Crystal & Space group & System & Theory & Remark & Result \\
\hline
the reaction Rh(acac)(cod)* → Rh(cod)* + acac* on Rh(211) precovered with 7.9 O per nm² & - & 1.78 nm² cell, acac: acetylacetonate, cod: 1,5-cyclooctadiene & r2SCAN+rVV10//rev-vdW-DF2 & the same calculation in rev-vdW-DF2 missed its lab check on clean surfaces' barriers; any barrier to entering the layer is left out; only an estimate, as no saddle converged; the slab's lower magnetic state isn't used & energy of the transition state relative to the gas-phase reactant -1.59 eV \\
SiH3CH3* → CH3* + SiH3* step on Si-terminated C54 TiSi2(111) at an Br pre-coverage of 8.8 nm⁻² & - & lateral cell area: 1.36 nm² & harmonic transition-state theory on RPBE//rev-vdW-DF2 & the layer has a lower arrangement that the search missed; the surface itself rearranges; the search may have missed a lower arrangement of the layer; may include a further rebuilding of the surface; the layer is metastable; only an estimate, as no saddle converged & log10 of the reaction probability per collision from the gas (300 °C, if the layer doesn't block it) -35.1 \\
V_O with added F near the a-SiO2/a-InGaZnO4 interface & - & 5.6 Å from interface 1 on the amorphous SiO2 side & r2SCAN & one site in one model; a lower state of another sort isn't counted; not checked against measurements & binding energy (positive if bound) relative to a free F atom (Fermi level at the VBM of amorphous InGaZnO4) 4.64 eV; binding energy (positive if bound) relative to a free F atom (Fermi level at mid-gap of amorphous InGaZnO4) 5.39 eV; binding energy (positive if bound) relative to a free F atom (Fermi level at the CBM of amorphous InGaZnO4) 6.15 eV \\
transfer of one hydrogen atom from Si3H8* to the surface, leaving SiH3SiH2SiH2*, on NiSi(111) (Ni/Si-terminated, 2.6 preadsorbed PF3/nm²) & - & lateral cell area: 1.16 nm² & harmonic transition-state theory on r2SCAN+rVV10//rev-vdW-DF2 & the same calculation in rev-vdW-DF2 missed its lab check on clean surfaces' barriers & log10 of the backward rate constant in s⁻¹ (300 °C, per site at unit coverages) -0.6 \\
cubic Mg3CdTe4 & P-43m & Ga-for-Cd substitution, chemically ordered alloy & r2SCAN+rVV10 & - & unpaired electrons (charge +1) 0.0; unpaired electrons (charge 0) 1; unpaired electrons (charge -1) 0.0 \\
clean (100) surface of silicon with p(2×2) ordering of buckled dimers & - & Cl atom (bonded to Mo) of intact adsorbed MoO2Cl2, adsorption density 0.85 nm⁻² & r2SCAN ΔSCF on r2SCAN+rVV10 geometries & its lab check passed, but had no case like this; at best metastable, as a reacted form is lower; less sure, as electrons probably drifted into a level that the hole pulls down & core-level Cl 2p3/2 binding energy (from the vacuum level of the adsorbate-free surface, calibrated to one measured line) 204.00 eV \\
α-In2Se3-type monolayer of GaInSSe2 with Se-Ga-S-In-Se stacking from the bottom & - & polar form = fourfold metal below, uniform switching path, fixed lattice constants & r2SCAN+rVV10 & not checked against measurements & switching barrier (from the polar form) 599.46 meV per 5-atom cell; switching barrier (back from the reversed form) 0.53 meV per 5-atom cell \\
hexagonal V2AlC (vanadium aluminium carbide) & P63/mmc & Zr-for-vanadium substitution & PBEsol on r2SCAN geometries & not checked against measurements & solution energy (against bulk Zr and bulk V) 0.58 eV \\
reaction Cu(acac)2(g) + 3/2 [AlI3]2(g) + 5/2 H2(g) → CuAl(s) + 2 Al(acac)I2(g) + 5 HI(g) & - & acac: acetylacetonate & ωB97M-V with measured sublimation enthalpies and rev-vdW-DF2's formation energy of the solid & this method missed its lab check & reaction enthalpy at 298 K 0.32 eV \\
monoclinic HfO2, space group P21/c, doped with praseodymium (18.8% of cation sites) and containing 4.69% compensating oxygen vacancies & - & zero external stress, random alloy modelled by one Hf26Pr6O61 SQS & r2SCAN & not checked against measurements & shortest edge of the pseudocubic cell 5.214 Å; middle edge of the pseudocubic cell 5.259 Å; longest edge of the pseudocubic cell 5.353 Å \\
gaseous Co(CO)(NO)(PMe3) & - & name: carbonyl(nitrosyl)(trimethylphosphine)cobalt & PBE0-D3(BJ)//ωB97X-D3(BJ) & not checked against measurements & vertical ionization energy 6.77 eV; adiabatic ionization energy 6.43 eV; vertical electron affinity 0.43 eV; adiabatic electron affinity 0.83 eV; anion vertical detachment energy 1.15 eV \\
alpha-aluminium oxide & R-3c & Ca-for-Al substitution adjacent to a Si-for-Al substitution, charge +2, spin 1, about C1 symmetry, nucleus: Al with 6 O at 1.80 to 2.15 Å, 5.86 Å from the atom with the most spin & PBEsol on HSE06 geometries & - & quadrupole coupling eQVzz/h of ²⁷Al -7.10 MHz; net spin on the atom (in its Voronoi cell) -0.002 electrons \\
GaN(10-10), with one OH on each top Ga and one H on each top N, after replacing 6.1 OH per nm² by F & - & 0.99 nm² cell & r2SCAN+rVV10 & - & mean Bader charge before the modification (surface Ga bonded to 1 F of the added atoms) 1.75 e; mean Bader charge after the modification (surface Ga bonded to 1 F of the added atoms) 1.80 e; mean length of the intact back bonds to N before the modification (surface Ga bonded to 1 F of the added atoms) 1.946 Å; mean length of the intact back bonds to N after the modification (surface Ga bonded to 1 F of the added atoms) 1.938 Å \\
monoclinic hafnium dioxide & P21/c & La-for-Hf substitution adjacent to a W-for-Hf substitution, charge 0, spin 1/2, about C1 symmetry, nucleus: Hf with 7 O at 2.04 to 2.39 Å, 3.47 Å from the atom with the most spin & DD-PBE0 on HSE06 geometries & - & net spin on the atom (in its Voronoi cell) 0.006 electrons \\
Si(C6H5)(OH)2-OSiH3 + HF + H3O⁺ Si-O bond-cleavage step in water, on a cluster model of a low-κ film or silane monolayer & - & associative mechanism, 3 additional explicit waters, preformed etchant complex at 1 mol/L & ωB97M-V/SMD//B3LYP-D4 & this method missed its lab check; the change with temperature is unreliable & Gibbs energy barrier at 80 °C (largest rise from the reactants or any minimum reached first) 64.1 kJ/mol; log10 of the Eyring rate per bond in s⁻¹ (80 °C, 1 mol/L of preassociated etchant) 3.4 \\
H-decorated V_Si near the Si4O5N2/Si(001) interface & - & located in Si, interface 1 at a distance of 1.0 Å & r2SCAN & one site in one model; the passivant doesn't stay bonded at the defect; the defect moves or rebonds away from this site; not checked against measurements & binding energy (positive if bound) relative to interstitial H 5.5 Å into the Si (Fermi level at the VBM of Si) 2.08 eV; binding energy (positive if bound) relative to interstitial H 5.5 Å into the Si (Fermi level at mid-gap of Si) 2.26 eV \\